Sc incorporated on the Ca sublattice (site 1 of 2) in MnCa3N4 [#31] (on 1 of 12 sublattice sites) was studied in PBEsol, where its mean density of states in a window of roughly ±0.4 eV centred on E_F equals 0.308 states/eV per atom, its spin polarization near the Fermi level equals 91.65 %, its total spin moment per cell equals 5 Bohr magnetons and its largest on-site spin moment equals 1.064 Bohr magnetons.

BiAg3Ca4 [#166] was studied in SOGGA, where its mean density of states in a window of roughly ±0.4 eV centred on E_F equals 0.527 states/eV per atom.

Within r2SCAN+rVV10, NbZrCN [#156] is found to have a mean density of states in a window of roughly ±0.4 eV centred on E_F of 0.260 states/eV per atom.

Within MS-B86bl, SnGeSe3 [#162] is found to have a mean density of states in a window of roughly ±0.4 eV centred on E_F of 0.348 states/eV per atom.

Within PBEsol, Ge substituting for In (site 2 of 2) in La9In3O2 [P-3m1] (1 in 6) is found to have a mean density of states in a window of roughly ±0.4 eV centred on E_F of 1.006 states/eV per atom.

A neutral S vacancy in HfTi2Ag2S6 [#162] (periodic cell with 33 atoms) was studied in SCAN+rVV10, where its mean density of states in a window of roughly ±0.4 eV centred on E_F equals 0.537 states/eV per atom.

NbCa6O8 [#225] was studied in TM, where its mean density of states in a window of roughly ±0.4 eV centred on E_F equals 0.387 states/eV per atom.

TiZrHfN3 [#187] was studied in r²SCAN, where its mean density of states in a window of roughly ±0.4 eV centred on E_F equals 0.278 states/eV per atom.

Within LDA, a neutral Sn vacancy (next to 2 Ge, 1 Si and 1 Sn) in ordered Sn0.375Si0.125Ge0.5 [#38] (periodic cell with 32 atoms) (remark: doubtful: a label or description may not fit the structure that was computed) is found to have a mean density of states in a window of roughly ±0.4 eV centred on E_F of 0.230 states/eV per atom.

AlCu3Ca2 [#194] was studied in HSEsol, where its mean density of states in a window of roughly ±0.4 eV centred on E_F equals 0.372 states/eV per atom.

Within r2SCAN+SOC, neutral W on the Al site (site 1 of 6) in Al12W2NbTi [#47] (periodic cell with 32 atoms) is found to have a mean density of states in a window of roughly ±0.4 eV centred on E_F of 0.320 states/eV per atom.

Cr7Se8 [#12] was studied in r²SCAN, where its mean density of states in a window of roughly ±0.4 eV centred on E_F equals 0.475 states/eV per atom, its spin polarization near the Fermi level equals 9.33 % and its largest on-site spin moment equals 3.511 Bohr magnetons.

Within r2SCAN+SOC, Au8MgIn15 [F-43m] (remark: doubtful) is found to have a mean density of states in a window of roughly ±0.4 eV centred on E_F of 0.292 states/eV per atom.

Within HSE06, Al2CuNi2Ti [#38] is found to have a mean density of states in a window of roughly ±0.4 eV centred on E_F of 0.493 states/eV per atom.

Zr incorporated on the Hf sublattice (site 1 of 2) in NbTiHf2Si8 [#6] (on 1 of 4 sublattice sites) was studied in r2SCAN+SOC, where its mean density of states in a window of roughly ±0.4 eV centred on E_F equals 0.338 states/eV per atom.

YLa3Sb4 [#65] was studied in PBEsol, where its mean density of states in a window of roughly ±0.4 eV centred on E_F equals 0.197 states/eV per atom.